- cubic V₃W in Fm3̄m, cubic, (110) slab, slab thickness = 10.6 Å: r2SCAN-L (remark: doubtful: it includes the strain energy of another functional's geometry) surface energy per unit area 2.69 J m⁻²